bare Al(100), recoil ejection of Al from the surface, kick 25° from the outward normal at a random open azimuth to the Al atom, which has 8 Al-Al bonds to the surface and is outermost, 1.27 nm² cell at 0 K by r2SCAN+rVV10 on r2SCAN geometries (remark: the same calculation in r2SCAN missed its lab check on differences between elements' cohesive energies) => frozen-atom removal energy (to take neutral Al far away with every atom frozen) 4.36 eV
one W atom on free-standing monolayer h-BN with a four-atom hole (one N and its three neighbours) by HSE06+rVV10 on r2SCAN+rVV10 geometries (remark: the same calculation in r2SCAN+rVV10 missed its lab check) => binding energy (at its deepest site, against the free atom, positive if bound) 11.71 eV, energy relative to the free atom (at the transition state for passing through) -11.64 eV, energy relative to an adatom on the pristine sheet (at its deepest site) -11.38 eV, energy relative to an adatom on the pristine sheet (at the transition state for passing through) -11.31 eV
2H-MoSe2 (P63/mmc) with N on 6.25% of the Se sites (2.0×10²¹ cm⁻³), bulk layered crystal, periodic array of neutral dopants, at the undoped r2SCAN+rVV10 lattice, no spin-orbit coupling by HSE06 on r2SCAN+rVV10 geometries (remark: not checked against measurements; its carriers are neither clearly free nor bound; the valence band edge is ill-defined) => shift on doping of the lowest level into which the valence band edge splits -0.385 eV, spectral weight of the lowest level into which the valence band edge splits 58 %, shift on doping of the second-lowest level into which the valence band edge splits 1.396 eV, spectral weight of the second-lowest level into which the valence band edge splits 30 %
NH2/NH-terminated β-Si3N4(0001) with 6.0 NH2 nm⁻² and 6.0 NH nm⁻², Hf atom (in Cl3Hf; bonded to 3 Cl, and to 4 N of the surface) of the adsorbed product of the step N-H* + HfCl4 → N-HfCl3* + HCl, adsorbed at an areal density of 0.67/nm² by r2SCAN ΔSCF on r2SCAN+rVV10 geometries (remark: not checked against measurements; the product may have lower forms; less sure, as electrons probably drifted into a level that the hole pulls down; less sure for a transition metal in a compound) => core-level Hf 4f7/2 binding-energy shift (relative to Hf bonded to 4 Cl in gaseous HfCl4) -3.89 eV, final-state (screening) part of the Hf 4f7/2 shift (relative to Hf bonded to 4 Cl in gaseous HfCl4) -1.41 eV
near-interface oxygen vacancy at SiO2/4H-SiC(1-100), 2-coordinated site (all Si) in amorphous SiO2, 3.2 Å away from interface 2 by HISS (remark: one site in one model; not converged with the cell's size; the same calculation in HSE06 missed its lab check) => transition level above valence band of 4H-SiC (+2/0) 0.49 eV
InN (indium(III) nitride) [P6_3mc], Ge_In at the inversion domain boundary with the IDB* structure on the (10-10) plane, charge state +1 by HSE06 on r2SCAN geometries (remark: not checked against measurements) => segregation energy (on the site nearest the fault plane, negative if bound) -0.035 eV, segregation energy (on the lowest site near the fault, negative if bound) -0.168 eV
clean C54 TiSi2(001) surface, Cl atom (bonded to Ti of the surface) of reacted SiMe3Cl (split into C3H9Si (on Si and Ti) and Cl (on Ti)), adsorbed at an areal density of 0.64/nm² by r2SCAN on r2SCAN+rVV10 geometries (remark: the thin slab distorts; the surface is metastable, as it has a lower form; other products may be lower) => Bader charge of Cl (ground state) -0.66 e, Bader charge of Cl (with the core hole, counting its charge) -0.02 e, adsorbate's gain of Bader electrons with the core hole (which overstates the charge transfer) 0.44
2H-WS2 [P63/mmc], Te on S's site by DD-RSH-CAM => only stable charge 0.00 e